Ag₅In₂Sn₂ in P-1 was studied in r2SCAN, where its ΔHf equals 0.06 eV atom⁻¹.
Within BEEF-vdW, MgZn₆Ga₂ in Immm (remark: doubtful: it includes the strain energy of another functional's geometry) is found to have a ΔHf of 0.04 eV atom⁻¹.
LaYAl₂ in P4/mmm was studied in r2SCAN+rVV10, where its ΔHf equals -0.43 eV atom⁻¹.
Zr3Ti5Si4 in Pm was studied in r2SCAN, where its ΔHf equals -0.72 eV atom⁻¹.
Ti3VO6 in R3 was studied in HSE06 (remark: doubtful: it includes the strain energy of another functional's geometry), where its ΔHf equals -3.06 eV atom⁻¹.
Within OFR2, CePtIn in P-62m (remark: doubtful: it includes the strain energy of another functional's geometry) is found to have a ΔHf of -0.96 eV atom⁻¹.
Within r2SCAN, TiMoN in I41md is found to have a ΔHf of -0.93 eV atom⁻¹.
Sr₃Ga₂As₄ in C2/m was studied in HSE06 (remark: doubtful: it includes the strain energy of another functional's geometry), where its ΔHf equals -0.95 eV atom⁻¹.
Within PET-OMAD-S (machine-learned potential), Sr4YTe5 in I4/m is found to have a ΔHf of -1.64 eV atom⁻¹.
V₂FePt₆ in P-62m was studied in PBEsol (remark: not the ground state), where its ΔHf equals -0.38 eV atom⁻¹.
Within PET-OMat-S (machine-learned potential), Ru₂Te₃ in R-3 is found to have a ΔHf of -0.11 eV atom⁻¹.
Within HSE06, LaRuIrP2 in P4/nmm (remark: doubtful: it includes the strain energy of another functional's geometry) is found to have a ΔHf of -1.25 eV atom⁻¹.
Within r2SCAN, Fr3HBrF in C2/m is found to have a ΔHf of -1.61 eV atom⁻¹.
Within MACE-MPA-0 (machine-learned potential), Ba₂Ta₁₅O₃₂ in R-3 is found to have a ΔHf of -2.92 eV atom⁻¹.
Within PBEsol, ZrSiP₂ in Pm is found to have a ΔHf of -0.86 eV atom⁻¹.
Y6ZnSe5 in C2/m was studied in PBEsol, where its ΔHf equals -1.63 eV atom⁻¹.
Within r2SCAN, Ba₂CuAsO in P2₁/m is found to have a ΔHf of -1.59 eV atom⁻¹.
MgCd₂SSe₂ in Imm2 was studied in PET-MAD-S 1.6 (machine-learned potential), where its ΔHf equals -1.04 eV atom⁻¹.
Ti2V4MoWSi4 in Cm was studied in PBEsol, where its ΔHf equals -0.31 eV atom⁻¹.
Within LDA, ordered GeMgSeS₀.₅Te₀.₅ in Cm (remark: doubtful: it includes the strain energy of another functional's geometry) is found to have a ΔHf of -0.67 eV atom⁻¹.
RuAg₂SOF₄ in Cm was studied in SCAN+rVV10, where its ΔHf equals -1.14 eV atom⁻¹.
Within r2SCAN+D4, Ba₂AuO₂Br in R-3m is found to have a ΔHf of -2.26 eV atom⁻¹.
Sr2ZnO2I2 in I4/mmm was studied in rVV10, where its ΔHf equals -2.20 eV atom⁻¹.
WTaAs₃ in C2/m was studied in vdW-DF3-opt1 (remark: doubtful: it includes the strain energy of another functional's geometry), where its ΔHf equals -0.20 eV atom⁻¹.
NbRuP in Pnma was studied in r2SCAN+SOC (remark: doubtful: it includes the strain energy of another functional's geometry), where its ΔHf equals -0.93 eV atom⁻¹.
Within HSE06, CoNi3 in P-6m2 (remark: doubtful: it includes the strain energy of another functional's geometry) is found to have a ΔHf of -0.01 eV atom⁻¹.
bismuth selenochloride in Pnma was studied in MACE-MPA-0 (machine-learned potential), where its ΔHf equals -0.74 eV atom⁻¹.
ordered Zn₀.₅Cd₁.₅GaNO₂ in P1 was studied in HSE06, where its ΔHf equals -0.97 eV atom⁻¹.
Within PBEsol, Hf₅W₄ in I4/mmm is found to have a ΔHf of 0.07 eV atom⁻¹.
HfGe6C7 in Imm2 was studied in PET-OMAD-S (machine-learned potential), where its ΔHf equals 0.35 eV atom⁻¹.
Sr4Mg5La in P4/mmm was studied in PET-OMat-S (machine-learned potential), where its ΔHf equals -0.06 eV atom⁻¹.
Pt₂NiCuAl₆ in P3m1 was studied in SevenNet-0 (machine-learned potential), where its ΔHf equals -0.73 eV atom⁻¹.